DFT results

Task: estimate the r2SCAN result for tetragonal Hf2Pd3Ag (space group P4mm) (uniaxial strain ε = +0.5% along [001]).
Answer: DOS near E_F (about ±0.2 eV) 0.341 states/eV per atom, strain energy E_s 0.282 meV per atom and σ (uniaxial, tension positive) 0.918 GPa

Q: What does PET-MAD-S 1.6 (machine-learned potential) give for rhombohedral Cu2Zn3 (space group R-3m)?
A: The VRH shear modulus G is 33.47 GPa, the VRH-averaged elastic modulus E is 91.19 GPa, the elastic constant C11 is 206.1 GPa, the elastic constant C12 is 79.14 GPa, the elastic constant C13 is 48.36 GPa and the elastic constant C33 is 230.8 GPa.

Q: What does PET-OMat-S (machine-learned potential) give for cubic FeGaSi (space group F-43m) (cell parameters taken from FeGaGe)?
A: The lowest ω_opt(Γ) (< 0 if imaginary) is 193.8 cm-1.

Task: estimate the BEEF-vdW result for cubic LiHfIrGe (space group F-43m) (+3% shear, axes [001] and [110]).
Answer: calculated E_g 0.9 eV

Task: estimate the vdW-DF result for hexagonal Sc2Pb (space group P6_3/mmc).
Answer: DOS near E_F (about ±0.4 eV) 1.394 states/eV per atom

Task: estimate the HSE12+SOC result for tetragonal ordered Cd0.25Zn0.75Te (space group P-4m2).
Answer: calculated E_g 1.9 eV

Task: estimate the HSE06 result for tetragonal TiAgCu (space group I4mm).
Answer: calculated E_g 0.0 eV

Q: What does r²SCAN+D3(BJ) give for monoclinic GeTe2 (space group P2_1/c) (under 6 GPa pressure)?
A: The atomic volume is 27 Å3/atom.

Q: What does PET-OMat-S (machine-learned potential) give for cubic ordered Sn0.625Si0.375 (space group P-43m) (remark: without LO-TO splitting)?
A: The highest phonon wavenumber at q = 0 (without LO–TO splitting) is 316 cm-1.

Q: What does HSE06 give for rhombohedral Na2RuI6 (space group R-3) (remark: doubtful: it includes the strain energy of another functional's geometry)?
A: The ΔE_f is -0.7 eV/atom.

Task: estimate the PET-OMAD-S (machine-learned potential) result for rhombohedral PdIn (space group R-3m).
Answer: VRH shear modulus G 35.70 GPa, VRH-averaged elastic modulus E 97.89 GPa, elastic constant C11 149.7 GPa, elastic constant C12 114.8 GPa, elastic constant C44 57.46 GPa and Hill-averaged Poisson ratio 0.371

Task: estimate the PET-OMAD-S (machine-learned potential) result for rhombohedral ScCdAlO4 (space group R3m).
Answer: VRH shear modulus G 37.94 GPa, VRH-averaged elastic modulus E 105.7 GPa, elastic constant C11 223.9 GPa, elastic constant C12 119.3 GPa, elastic constant C13 129.7 GPa and elastic constant C33 295.4 GPa